First-principles data

| formula | symmetry | case | method | remark | result |
|---|---|---|---|---|---|
| Ti3NbFe2 | P4/mmm | (110) surface, 6.2 Å film | LDA | - | average DOS within approximately ±0.2 eV of the Fermi level 0.786 states/eV per atom |
| Ag3Au2Mg2 | No. 12 | (100) slab, 13.2 Å thin film | GGA-PBEsol | - | average DOS within approximately ±0.2 eV of the Fermi level 0.273 states/eV per atom |
| ZrMnGe2 | P4/nmm | (101) surface, 10.4 Å film | HSE06 | - | average DOS within approximately ±0.2 eV of the Fermi level 0.324 states/eV per atom; electron spin polarization in an energy window around EF 24.74 %; largest single-site spin moment (m_max) 4.219 μ_B |
| Ga4PtY | No. 63 | (110) slab, 8.1 Å thin film | r²SCAN | - | average DOS within approximately ±0.2 eV of the Fermi level 0.445 states/eV per atom |
| InPt3Rh | No. 63 | (001) slab, 5.9 Å thin film | r²SCAN+D3(BJ)-ATM | doubtful | average DOS within approximately ±0.2 eV of the Fermi level 1.119 states/eV per atom |
| Ti3AgTe6 | R-3 | - | HSEsol | - | average DOS within approximately ±0.2 eV of the Fermi level 0.412 states/eV per atom |
| LaPd2Ga | R-3m | (11-20) surface, 6.6 Å film | GGA-PBEsol | - | average DOS within approximately ±0.2 eV of the Fermi level 0.596 states/eV per atom |
| CaMgYZn | No. 216 | (110) slab, 10.4 Å thin film | r²SCAN | - | average DOS within approximately ±0.2 eV of the Fermi level 0.756 states/eV per atom |
| HfMoN | No. 129 | (110) slab, 9.0 Å thin film | r²SCAN+rVV10+SOC | - | average DOS within approximately ±0.2 eV of the Fermi level 0.311 states/eV per atom |
| Ti5WZn2 | No. 139 | - | r²SCAN | - | average DOS within approximately ±0.2 eV of the Fermi level 1.274 states/eV per atom |
| Fe2LaSi | No. 160 | (11-20) slab, 7.8 Å thin film | r²SCAN | - | average DOS within approximately ±0.2 eV of the Fermi level 0.746 states/eV per atom; electron spin polarization in an energy window around EF -29.67 %; largest single-site spin moment (m_max) 2.549 μ_B |
| orthorhombic IrV | - | (100) slab, 5.8 Å thin film | GGA-PBEsol | - | average DOS within approximately ±0.2 eV of the Fermi level 1.283 states/eV per atom |
| RuVW | No. 129 | (100) slab, 7.6 Å thin film | MGGAC | - | average DOS within approximately ±0.2 eV of the Fermi level 0.894 states/eV per atom |
| Zr5RuCo4 | P4/mmm | - | HSEsol | - | average DOS within approximately ±0.2 eV of the Fermi level 0.379 states/eV per atom; electron spin polarization in an energy window around EF 54.30 %; largest single-site spin moment (m_max) 1.735 μ_B |
| PtTi | - | thin film exposing the (110) face, approximately 8 Å thick, with Pd on the outermost Pt sites | HSE06 | - | average DOS within approximately ±0.2 eV of the Fermi level 0.539 states/eV per atom |
| BaCaSb | No. 129 | (001) slab, 17.6 Å thin film | GGA-PBEsol | - | average DOS within approximately ±0.2 eV of the Fermi level 1.677 states/eV per atom |